Simulation summary

[hybrid DFT (HSE06)] AlN, Li_Al-H_i complex, charge +1, spin 1, about Cs symmetry, nucleus: N with 4 Al at 1.87 to 1.90 Å, 2.91 Å from the atom with the most spin, mean of 2 alike (remark: the ground state is unsure): ¹⁴N Fermi contact hyperfine constant = 1.48 MHz, ¹⁴N dipolar HFCC A_dip (A∥ = A_iso + 2A_dip) = 1.47 MHz, e²Qq/h (¹⁴N) = 0.25 MHz, asymmetry of the EFG tensor = 0.37, atomic spin population (Voronoi partitioning) = 0.050 electrons, local s-channel spin population (PAW-sphere projection) = 0.002 electrons